Crystal; Case; Functional; Remark; ¹⁷O quadrupolar coupling constant C_Q [MHz]
amorphous InGaZnO4 of low density (5.53 g/cm³); O atom (bonded to 1 In, 1 Ga and 1 Zn at 1.91 to 2.04 Å), defect-free, quenched sample 6; r²SCAN with semicore states; "such values missed their lab check; a learned potential made the glass; the sign means little, as η is near 1"; 4.46